Computed values

Ni4RhHf in F-43m, no. 216, Pt-on-Rh substitution (Pt(Rh)), sublattice concentration 1/4; WC; DOS near EF (about ±0.4 eV) 1.337 states/eV per atom